Calculated properties

2H-VS2, nanosheet, 1-layer-thick film by vdW-DF => valence band maximum below the vacuum level 5.9 eV
B3As2Sb(11-20) surface in P3m1, trigonal, 3.5 Å thin film by WC => valence band maximum below the vacuum level 5.1 eV
r-BN in R3m, sheet, 1 layer by vdW-DF2 => valence band maximum below the vacuum level 6.1 eV
ordered Sn0.5Ge0.5Se in Pmc21, orthorhombic, nanosheet, 1-layer-thick film by LDA (remark: doubtful) => valence band maximum below the vacuum level 5.1 eV